DFT results

Compound  Space group  Functional  Remark  Maximum zone-center phonon frequency (no LO-TO splitting) [1/cm]
Ni2 Si2 Ti1  I4/mmm  DFT-HSE06  without LO-TO splitting  559